Computed values

PET-OMat-S (machine-learned potential) predicts that Y2RuPtZn [Imm2] has a bulk modulus of 108 GPa.
PBEsol predicts that AgMg2Eu [Cmcm, #63] has a bulk modulus of 41 GPa.
rVV10 predicts that Bi4Sb2S3 [P-3m1, #164] has a bulk modulus of 43 GPa.
PBEsol predicts that Mo4TaCN4 [P3m1, #156] has a bulk modulus of 374 GPa.
PBEsol predicts that PdPt5Si3 [Amm2, #38] has a bulk modulus of 230 GPa.
PBEsol predicts that Ca2Ba2Li4Sb3As [Cm, #8] (remark: doubtful: it relaxed to a cell whose proportions differ from the given one's by over 8%) has a bulk modulus of 38 GPa.
PBEsol predicts that Au2GeSe3 [Cc, #9] has a bulk modulus of 29 GPa.
MACE-MPA-0 (machine-learned potential) predicts that Bi4As2Se3O [Cm] has a bulk modulus of 29 GPa.
PBEsol gives SnNa2F6 [P-31m, #162] a bulk modulus of 42 GPa.
PBEsol gives In2CuAgTe4 [I-42m, #121] a bulk modulus of 48 GPa.
PBEsol gives Zr2CP [P4/mmm] a bulk modulus of 179 GPa.
HSE06 gives RuRh2In2Ga [I4/mmm] a bulk modulus of 188 GPa.